First-principles data

* Y3AsSe3 (Pm-3m, cubic): r2SCAN meta-GGA D_calc 5.07 g/cm^3, decomposition energy (negative if stable) 87 meV per atom, E_coh 5.26 eV atom⁻¹
* AlReSi (I4mm, tetragonal): r2SCAN meta-GGA D_calc 9.92 g/cm^3, E_coh 5.78 eV atom⁻¹
* V2CuNa2O8 (P21, monoclinic): r2SCAN+U D_calc 3.00 g/cm^3, decomposition energy (negative if stable) 136 meV per atom
* Ga2Cu9Pt3IrNi (Pm, monoclinic): r2SCAN+rVV10 D_calc 12.81 g/cm^3, decomposition energy (negative if stable) 75 meV per atom, E_coh 4.81 eV atom⁻¹, D(EF) 0.35 per eV per atom
* LiNaC2O4 (P-1, triclinic): r2SCAN+rVV10 D_calc 2.39 g/cm^3, E_coh 5.39 eV atom⁻¹
* Fe4SiAs2 (I4/mcm): r2SCAN meta-GGA D_calc 7.12 g/cm^3, E_coh 4.16 eV atom⁻¹, D(EF) 0.69 per eV per atom
* Fe2Si (P-3m1, trigonal): r2SCAN meta-GGA D_calc 6.99 g/cm^3, E_coh 4.85 eV atom⁻¹ [measured: Fe2Si (phase not stated): density 7 g/cm³]
* Mo3Al2O12 (Ia-3d, cubic): r2SCAN+U+rVV10 D_calc 3.77 g/cm^3, decomposition energy (negative if stable) 77 meV per atom
* Sn4Ni8Zr7Sb4 (I-4m2, tetragonal): r2SCAN+rVV10 D_calc 7.72 g/cm^3, decomposition energy (negative if stable) 8 meV per atom, E_coh 5.36 eV atom⁻¹
* IrOsTiMg (F-43m, cubic): r2SCAN meta-GGA D_calc 12.91 g/cm^3, decomposition energy (negative if stable) 153 meV per atom, E_coh 5.91 eV atom⁻¹, D(EF) 0.74 per eV per atom
* AlPt4Sc (Cmcm, orthorhombic): r2SCAN meta-GGA D_calc 15.23 g/cm^3, decomposition energy (negative if stable) 93 meV per atom, E_coh 6.10 eV atom⁻¹, D(EF) 0.35 per eV per atom
* Sc5Ge4 (P41212, tetragonal): r2SCAN meta-GGA D_calc 4.83 g/cm^3, decomposition energy (negative if stable) -6 meV per atom, E_coh 4.89 eV atom⁻¹, D(EF) 0.41 per eV per atom
* Y4As3Se (Pm-3m): r2SCAN meta-GGA D_calc 5.60 g/cm^3, E_coh 5.37 eV atom⁻¹, D(EF) 0.207 per eV per atom
* VSc2Te3 (P63/mcm, hexagonal): r2SCAN+rVV10 D_calc 5.90 g/cm^3, decomposition energy (negative if stable) 112 meV per atom, E_coh 4.57 eV atom⁻¹, D(EF) 0.59 per eV per atom
* Pd9Ni6CsS2 (P-3, trigonal): r2SCAN meta-GGA D_calc 8.13 g/cm^3, E_coh 4.10 eV atom⁻¹, D(EF) 0.549 per eV per atom
* Zr2Pd2N (P-3m1): r2SCAN meta-GGA D_calc 8.60 g/cm^3, decomposition energy (negative if stable) 277 meV per atom, E_coh 5.86 eV atom⁻¹, D(EF) 0.62 per eV per atom